lanthanum nickel oxide (LaNiO4) [P-1, no. 2] by PBEsol+SOC -> density of states N(E) averaged over approximately E_F ± 0.2 eV 0.524 states/eV per atom, maximum site-projected spin moment 0.505 Bohr magnetons, largest absolute orbital contribution to an atom's magnetic moment 0.073 Bohr magnetons
NbBSe [R-3m], +0.75% uniaxial strain along [1-100] by HSE06+D3(BJ) -> density of states N(E) averaged over approximately E_F ± 0.2 eV 0.168 states/eV per atom, energy relative to the unstrained structure 0.695 meV/atom, uniaxial stress (tension positive) 2.230 GPa
AgAl5 intermetallic [P1, no. 1] by GGA-PBEsol (remark: doubtful) -> density of states N(E) averaged over approximately E_F ± 0.2 eV 0.373 states/eV per atom
MgZrIrCu [F-43m] by AM05 -> density of states N(E) averaged over approximately E_F ± 0.2 eV 0.673 states/eV per atom, ⟨v_F⟩ 4.096 10⁵ m/s
magnesium molybdenum chloride (MgMoCl6) [R-3, no. 148] by PBEsol+SOC -> density of states N(E) averaged over approximately E_F ± 0.2 eV 0.554 states/eV per atom, maximum site-projected spin moment 1.622 Bohr magnetons, largest absolute orbital contribution to an atom's magnetic moment 0.098 Bohr magnetons
AlRuGa intermetallic [Pmmm, no. 47] by LDA (VWN) -> density of states N(E) averaged over approximately E_F ± 0.2 eV 0.361 states/eV per atom, ⟨v_F⟩ 8.164 10⁵ m/s
palladium antimonide (PdSb2) [Pnnm, no. 58], uniaxial [010] strain of -1.2% by GGA-PBEsol -> density of states N(E) averaged over approximately E_F ± 0.2 eV 0.376 states/eV per atom, energy relative to the unstrained structure 1.386 meV/atom, uniaxial stress (tension positive) -1.679 GPa
Ba2GaAl intermetallic [R3m, no. 160] by LDA (VWN) -> density of states N(E) averaged over approximately E_F ± 0.2 eV 0.745 states/eV per atom
VAgGa intermetallic [P4/nmm, no. 129] by HSE06 hybrid DFT -> density of states N(E) averaged over approximately E_F ± 0.2 eV 0.319 states/eV per atom
hafnium vanadium carbide (HfV2C) [Cmmm, no. 65] by PBEsol+SOC -> density of states N(E) averaged over approximately E_F ± 0.2 eV 0.829 states/eV per atom
V5Pd intermetallic [Cmmm, no. 65], uniaxial [001] strain of -1.5% by MS-B86bl -> density of states N(E) averaged over approximately E_F ± 0.2 eV 0.895 states/eV per atom
manganese gallium germanide (MnGaGe) [P4/nmm, no. 129], uniaxial [100] strain of -2.4% by AM05 -> density of states N(E) averaged over approximately E_F ± 0.2 eV 0.662 states/eV per atom, spin polarization near the Fermi level -52.22 %, maximum site-projected spin moment 1.733 Bohr magnetons, uniaxial stress (tension positive) -2.637 GPa [experiment: unstrained MnGaGe (Cu2Sb type, P4/nmm): ordered moment 1.66 μB (for Mn, M(I) site)]
In3NPAs [P3m1], at 1 GPa by GGA-PBEsol -> density of states N(E) averaged over approximately E_F ± 0.2 eV 0.121 states/eV per atom
PdAu3Zn4 [P4/mmm] by GGA-PBEsol -> density of states N(E) averaged over approximately E_F ± 0.2 eV 0.275 states/eV per atom
Nb2Ag intermetallic [I4/mmm, no. 139] by HSE06 hybrid DFT -> density of states N(E) averaged over approximately E_F ± 0.2 eV 0.505 states/eV per atom
BaZnCuSi [R3m] by HSE06 hybrid DFT -> density of states N(E) averaged over approximately E_F ± 0.2 eV 0.555 states/eV per atom, ⟨v_F⟩ 4.586 10⁵ m/s
YNiZn4 [R3m] by WC -> density of states N(E) averaged over approximately E_F ± 0.2 eV 0.539 states/eV per atom
molybdenum nickel arsenide (MoNiAs) [P-62m, no. 189] by MS2 (remark: doubtful: the average over energy may be far from the value at the Fermi level itself, and can even change the other way) -> density of states N(E) averaged over approximately E_F ± 0.2 eV 0.781 states/eV per atom
gold antimonide (AuSb) [Cmcm, no. 63] by HSE06 hybrid DFT -> density of states N(E) averaged over approximately E_F ± 0.2 eV 0.295 states/eV per atom, ⟨v_F⟩ 9.996 10⁵ m/s
AgCuZnPbTe4 [I-4] by AM05 -> density of states N(E) averaged over approximately E_F ± 0.2 eV 0.340 states/eV per atom
Mg2PtZn intermetallic [Fm-3m, no. 225] by HSE06 hybrid DFT -> density of states N(E) averaged over approximately E_F ± 0.2 eV 0.250 states/eV per atom, ⟨v_F⟩ 12.99 10⁵ m/s
ScV2Al4 intermetallic [I4/mmm, no. 139] by WC -> density of states N(E) averaged over approximately E_F ± 0.2 eV 0.519 states/eV per atom
Al3Ga2N3As2 [Imm2, no. 44] by DFT-LDA -> density of states N(E) averaged over approximately E_F ± 0.2 eV 0.079 states/eV per atom
manganese iron zinc nitride (MnFe2ZnN) [P4/mmm, no. 123] by N12 -> density of states N(E) averaged over approximately E_F ± 0.2 eV 0.818 states/eV per atom, spin polarization near the Fermi level -13.66 %, maximum site-projected spin moment 1.444 Bohr magnetons